SiO$_2$ layer on Si(110), Si dangling bond (backed by three Si, a centre of the Pb family) near the interface, 1.0 Å deep in Si, measured from interface 1
functional: HISS
remark: one site in one model; the same calculation in HSE06 failed its lab check
effective correlation energy U (charge 0): 1.11 eV

amorphous TiO$_2$ with 4.1×10¹⁴ OH/cm², reaction [C2H5O]* + MoCl5 → Cl* + [C2H5O]MoCl4 at a full inhibitor layer of ethanol (bound by EtOH + OH* → C2H5O* + H2O; 4.1 per nm²), less one molecule per cell,, 1.46 nm² supercell
functional: rev-vdW-DF2//r²SCAN+rVV10
remark: not checked against measurements; from a constrained structure, not a true saddle; one patch of a glass that a learned potential made; the products lie above the transition state
transition-state energy (relative to the separated reactants): -0.85 eV

cluster of 3 Mo atoms on adsorbate-free tetragonal W$_2$N(001) isostructural with β-Mo$_2$N
functional: DFT-PBEsol
remark: the surface is metastable, as it has a lower form; the same calculation in r2SCAN+rVV10 missed its lab check; reactions weren't searched for, so a lower one may exist
energy of a form that breaks surface bonds, relative to the lowest intact form: -1.68 eV

hydroxylated monoclinic HfO$_2$($\bar{1}$11) with 2.3 terminal and 2.3 bridging OH/nm², reaction O-Hf(NMe2)3* → O-Hf(NMe2)(NMeCH2)* + HNMe2 (hydrogen transfer between ligands; following O-H* + Hf(NMe2)4 → O-Hf(NMe2)3* + HNMe2; the grafted Hf is bonded to two O of the surface), 1.31 nm² surface cell
functional: transition-state theory on HSE06-D3(BJ)//r²SCAN+rVV10
remark: not checked against measurements; the products lie above the transition state
log10 of the rate constant of crossing the barrier in s⁻¹ (100 °C): -7.8
log10 of the rate constant of crossing the barrier in s⁻¹ (200 °C): -3.4
log10 of the rate constant of crossing the barrier in s⁻¹ (300 °C): -0.6
log10 of the rate constant of crossing the barrier in s⁻¹ (400 °C): 1.4

NH$_2$/NH-terminated amorphous Si$_3$N$_4$ (4.3 NH$_2$/nm², 4.3 NH/nm²), reaction [C11H19O2]* + Ru(EtCp)2 → EtCp* + [C11H19O2]Ru(EtCp) (Ru(EtCp)2 = bis(ethylcyclopentadienyl)ruthenium) at a full inhibitor layer of 2,2,6,6-tetramethyl-3,5-heptanedione (enol) (bound by Hthd + NH2* → C11H19O2* + NH3; 1.7 per nm²), 1.16 nm² surface unit cell, gas-phase pressure of 10 Pa
functional: transition-state theory on rev-vdW-DF2//r²SCAN+rVV10
remark: not checked against measurements; from a constrained structure, not a true saddle; its edge-sharing tetrahedra may be unusually reactive; one patch of a glass that a learned potential made; the slab has a lower form; with estimated vibrations
log10 of the rate constant of the reaction from the adsorbed state in s⁻¹ (250 °C): -87.8

disordered RuO2 layer on Ru(0001), with 3.8 OH per nm² (a model of ruthenium's native oxide), reaction O-H* + Ru(EtCp)2 → O-Ru(EtCp)* + EtCpH (Ru(EtCp)2 = bis(ethylcyclopentadienyl)ruthenium) at a full inhibitor layer of (dimethylamino)trimethylsilane (bound by SiMe3(NMe2) + H* → SiC3H9* + C2H7N; 2.5 per nm²), 1.57 nm² cell, gas at 10 Pa
functional: transition-state theory on rev-vdW-DF2//r²SCAN+rVV10
remark: not checked against measurements; a lower path may exist; a surface atom is drawn up, over an unknown barrier; an unconfirmed saddle; its electronic state is in doubt; one patch of a glass that a learned potential made; with estimated vibrations
log10 of the net rate per site in s⁻¹, ignoring competing reactions (150 °C): -35.1
log10 of the net rate per site in s⁻¹, ignoring competing reactions (250 °C): -28.7
log10 of the net rate per site in s⁻¹, ignoring competing reactions (350 °C): -24.4

intermetallic ScAl in Pm$\bar{3}$m, cubic, Sc-Al divacancy
functional: DFT-r2SCAN
remark: this method missed its lab check on diffusion in compounds; uses lower magnetic states in which it wasn't relaxed
effective formation energy (stoichiometric crystal at 300 °C): 1.74 eV

one Pd atom on a perfect, vacancy-free 1H-MoS$_2$ ML sheet (freestanding)
functional: RPBE on r²SCAN+rVV10 geometries
remark: the same calculation in r2SCAN+rVV10 missed its lab check; the top is a crossing of two electronic states
energy relative to the free atom (at the transition state for passing through): 4.46 eV

a-InGaZnO$_4$ obtained at a quenching rate of 3 K ps⁻¹, O atom (bonded to 3 In and 1 Zn; 2.94 Å from the defect) at an O vacancy holding two H (charge 0; as two H on metals; the missing O was bonded to 3 In and 1 Zn; nearest metals Zn at 1.9 Å, In at 2.2 Å, In at 2.2 Å, In at 2.3 Å and Ga at 3.1 Å)
functional: DFT-r2SCAN
remark: such values missed their lab check; a learned potential made the glass
quadrupole coupling C_Q of ¹⁷O: 2.07 MHz
field-gradient asymmetry η: 0.31

Zr_W-V_Se defect pair in a free-standing 2H-WSe$_2$ monolayer
functional: rev-vdW-DF2
remark: not checked against measurements
binding energy (positive if they attract) (between neutral defects): 0.19 eV

an isolated pair of neutral Se and Sb atoms, lowest electronic state found, classical scattering by the repulsive part of the potential, by centre-of-mass energy
functional: scalar-relativistic MP2
remark: not checked against measurements
momentum-transfer cross section (at 100 eV): 4.90 Å²
momentum-transfer cross section (at 300 eV): 3.09 Å²

gas-phase reaction AlCl2(iPr-amd) → AlCl2 + iPr-amd, iPr-amd: N,N'-diisopropylacetamidinato
functional: r²SCAN-D4//PBE0-D3(BJ)
remark: not checked against measurements
bond dissociation enthalpy at 298 K: 501.8 kJ/mol

bare Ir(111) surface, Cl atom (bonded to 3 Ir of the surface) of reacted BCl3 (split into BCl2 (on Ir) and Cl (on Ir)), at a coverage of 0.98/nm²
functional: PBEsol ΔSCF on r²SCAN+rVV10 geometries
remark: not checked against measurements; other products may be lower
core-level Cl 2p3/2 binding-energy shift (relative to Cl bonded to B in gaseous BCl3, after adding the adsorbate-free surface's work function): -2.34 eV

Si(110) slab with H atoms on the remaining surface sites, band of the Si-P stretch of PH2 bonded to Si (mixed with the motion of the slab's own bonds; one mode per cell) at the reacting site after the step PH3(g) → PH2* + H* (at two bonded surface atoms (bare Si and bare Si)), cell area 1.3 nm²
functional: DFT-PBEsol
remark: not checked against measurements; the product may have lower forms; rough, from few k-points
infrared intensity (per cell, summed over both in-plane directions): 6.2 km/mol

wurtzite AlN, O substituting for N adjacent to the Al vacancy, charge +1, spin 3/2, about Cs symmetry, nucleus: N with 3 Al at 1.88 to 1.90 Å, with the most spin, mean of 3 alike
functional: DFT-HSE06
remark: a state with opposed spins is lower; the ground state is unsure
net p spin on the atom (in its PAW sphere): 0.525 electrons

scandium rhodium germanide Sc$_4$Rh$_7$Ge$_6$ in Im$\bar{3}$m, cubic
functional: DFT-r2SCAN
lattice constant a: 8.123 Å
experimental value: a = 8.126 Å (U4Re7Si6 type)